Calculated properties

Cl diffusion along the Σ17 (410)[001] symmetric tilt grain boundary in fcc Cu by RPBE (remark: the same calculation in r2SCAN missed its lab check) → migration energy of the Cl–vacancy pair on Cu sites along [001] 1.09 eV, migration energy of the Cl–vacancy pair on Cu sites along [1$\bar{4}$0] 1.56 eV, E$_{m}$^[1$\bar{4}$0] (Cl interstitial/interstitialcy) 1.13 eV
diamond cubic silicon, complex formed by a F interstitial defect and a substitutional C dopant (F$_{\mathrm{i}}$–C$_{\mathrm{Si}}$), total spin moment of 0 μB in the +1 charge state and 1 μB in the 0 charge state by DD-r²SCAN (remark: one charge is never the lowest (negative U); from an extrapolated curve; such barriers missed their lab check, and real ones can be far lower) → classical barrier to electron trapping by the defect in charge state +1, from configuration-coordinate curves 0.03 eV, classical h⁺ capture barrier (CCD curve crossing, q$_{initial}$ = 0) 0.44 eV
an extra Cl atom in amorphous Ir45Ta55, in one cell, at the most stable site, with nearby atoms Ta 2.41, Ta 2.42, Ta 2.49, Ta 2.52, Ta 2.52, Ta 2.69 Å away, without zero-point energy by r2SCAN (remark: not checked against measurements; the glass itself settled at a site, which makes this unsure; a most stable site has a host atom moved to another place, and a lower one may have been missed; a learned potential made the glass) → solution energy per atom at the energetically most favourable site, relative to Cl$_{2}$(g) 0.44 eV
CeO2 (Fm-3m), fluorite-type structure, in tension along [100], other stresses relaxed by r2SCAN (remark: run without spin, though a magnetic state lies lower at the highest stress; past the first instability in r2SCAN) → E$_{strain}$ at tensile strain ε = 37.5% 1335.6 meV per atom, E$_{strain}$ at tensile strain ε = 40% 1482.7 meV per atom, E$_{strain}$ at tensile strain ε = 42.5% 1632.4 meV per atom, E$_{strain}$ at tensile strain ε = 45% 1784.1 meV per atom, E$_{strain}$ at tensile strain ε = 47.5% 1937.1 meV per atom, E$_{strain}$ at tensile strain ε = 50% 2090.6 meV per atom